First-principles data

orthorhombic NbBr2F2 in Immm / r2SCAN+rVV10 with independent particles and HSE06's gap / electronic permittivity by independent particles 4.45 / limiting solar efficiency of a film 500 nm thick 2.0 %
orthorhombic AgNa2Sb in Cmcm / r2SCAN+rVV10 with independent particles and r2SCAN+rVV10's gap / electronic permittivity by independent particles 11.36 / spread of the onset of absorption between polarisations 0.52 eV
trigonal WAl2O6 in P-31m / r2SCAN+rVV10 with independent particles and G0W0's gap / electronic permittivity by independent particles 4.72
tetragonal Ga3Rb in I-4m2 / r2SCAN with independent particles and r2SCAN's gap / electronic permittivity by independent particles 26.78 / spread of the onset of absorption between polarisations 0.09 eV
orthorhombic RbBr2Cl in Pnma / r2SCAN+rVV10 with independent particles and HSE06's gap / electronic permittivity by independent particles 4.06 / Abbe number 10.3 / spread of the onset of absorption between polarisations 0.20 eV / absorption coefficient at 589 nm 0.00 per μm
hexagonal AgKSe in P63/mmc / r2SCAN+rVV10 with independent particles and HSE06's gap / electronic permittivity by independent particles 6.13 / spread of the onset of absorption between polarisations 1.78 eV / limiting solar efficiency of a film 500 nm thick 32.7 % / absorption coefficient at 589 nm 8.75 per μm
triclinic UBa2Na2O2S4 in P-1 / an independent-particle absorption spectrum (r2SCAN, shifted to HSE06's gap) / electronic permittivity by independent particles 4.57 / spread of the onset of absorption between polarisations 0.22 eV / calculated height of the onset of absorption above the band gap 0.24 eV
trigonal Mg2SBr2 in P-3m1 / an independent-particle absorption spectrum (r2SCAN+rVV10, shifted to HSE06's gap) / electronic permittivity by independent particles 3.95 / Abbe number 30.4 / spread of the onset of absorption between polarisations 0.05 eV / calculated height of the onset of absorption above the band gap 0.30 eV